Formula	Space group	System	Method	Calculated electronic band gap [eV]
C30H18	C2/c	pressure: 8 GPa	rVV10	0.8
strontium hafnium selenide (SrHfSe3)	Amm2	-	SCAN0	1.9
scandium carbide (Sc4C3)	I-43d	ε_biax = -2.4% in the (110) plane	GLLB-SC	1.0
CsGeO6Br	P312	in the unit cell of CsGeO6I	DFT-LDA	1.0